[GFN1-xTB (tight binding)] orthorhombic AlB6N7 (Fmm2, #42), at 4 GPa: hole mass (harmonic mean over directions) = 3.370 m_e
[GGA-PBE] tetragonal Pb2ScNbO6 (P4/mmm, #123), cell parameters taken from Ba2ScNbO6 (remark: doubtful): hole mass (harmonic mean over directions) = 1.593 m_e
[GGA-PBEsol] monoclinic Mg5ZnO6 (Cm, #8): hole mass (harmonic mean over directions) = 2.512 m_e
[GLLB-SC] orthorhombic W3MoSe8 (Pmm2, #25), at 3 GPa: hole mass (harmonic mean over directions) = 0.756 m_e
[DFT-LDA] monoclinic Sc4PO4Cl (C2/m, #12) (remark: doubtful): hole mass (harmonic mean over directions) = 0.538 m_e
[r²SCAN] WMoS2Se2 (Pm), +3% biaxial strain in the (001) plane, other dimensions held: hole mass (harmonic mean over directions) = 0.705 m_e
[GGA-PBEsol] rhombohedral CdBe4S5 (R3m, #160): hole mass (harmonic mean over directions) = 0.717 m_e
[PBE+D2] hexagonal KSr2AsCl2 (P-6m2, #187): hole mass (harmonic mean over directions) = 0.696 m_e
[AM05] monoclinic Cu2InGaO4 (C2/m, #12), at 5 GPa (remark: doubtful): hole mass (harmonic mean over directions) = 2.669 m_e
[mBJ] trigonal BaSr2Hf3O9 (P-3m1, #164), cell parameters taken from BaSr2Ti3O9: hole mass (harmonic mean over directions) = 1.313 m_e
[r²SCAN] orthorhombic Mg2Cd3Hg3S8 (P222, #16): hole mass (harmonic mean over directions) = 0.367 m_e
[GGA-PBEsol] InSe, sheet, +4% uniaxial strain along a shortest lattice vector, other dimensions held: hole mass (harmonic mean over directions) = 0.673 m_e, energy relative to the unstrained cell = 6.773 meV/atom, uniaxial stress, positive in tension = 1.074 N/m
[GGA-PBEsol] orthorhombic HfZr3O8 (Pmm2, #25), +2.4% (100) biaxial strain, out-of-plane dimension fixed (remark: doubtful): hole mass (harmonic mean over directions) = 1.264 m_e
[PBE+D3] Ag3AsS3 (C2/c), -3% uniaxial strain along [001]: hole mass (harmonic mean over directions) = 1.417 m_e
[GLLB-SC] TiSi2O6 (C2), +1.6% uniaxial strain along [010]: hole mass (harmonic mean over directions) = 3.162 m_e
[r²SCAN] monoclinic Ge2ZrTiO8 (P2, #3), under biaxial strain of -0.75% in the (001) plane (remark: doubtful): hole mass (harmonic mean over directions) = 3.264 m_e
[MS2] cubic Sn3SiC4 (P-43m, #215), +1% (001) biaxial strain, out-of-plane dimension fixed: hole mass (harmonic mean over directions) = 0.500 m_e
[DFT-LDA] monoclinic SnGeBi4Se8 (C2/m, #12) (remark: doubtful: the gap is so narrow that the bands may be inverted): hole mass (harmonic mean over directions) = 0.155 m_e
[r²SCAN] Sc3Y2Al3N8 (Cm), -2.4% biaxial strain in the (010) plane, other dimensions held: hole mass (harmonic mean over directions) = 0.646 m_e, energy relative to the unstrained cell = 19.55 meV/atom, mean in-plane stress, positive in tension = -11.79 GPa
[GGA-PBEsol] trigonal CdZnS2 (P3m1, #156), under biaxial strain of +4.5% in the (11-20) plane: hole mass (harmonic mean over directions) = 0.386 m_e, energy relative to the unstrained cell = 29.46 meV/atom, mean in-plane stress, positive in tension = 4.897 GPa
[rev-vdW-DF2] tetragonal CdTeMoO6 (P-421m, #113), under biaxial strain of -1.5% in the (001) plane: hole mass (harmonic mean over directions) = 1.808 m_e, energy relative to the unstrained cell = 3.875 meV/atom, mean in-plane stress, positive in tension = -2.740 GPa
[PBE+D4] trigonal In3GaSe3S (P3m1, #156), under biaxial strain of -1.5% in the (0001) plane: hole mass (harmonic mean over directions) = 0.234 m_e
[GGA-PBEsol] orthorhombic MgInAlO4 (Imma, #74), uniaxial strain ∥ [001]: +2%: hole mass (harmonic mean over directions) = 1.488 m_e, energy relative to the unstrained cell = 2.071 meV/atom, uniaxial stress, positive in tension = 3.132 GPa
[DFT-LDA] Mg2HfGeO6 (R3) (remark: doubtful): hole mass (harmonic mean over directions) = 1.652 m_e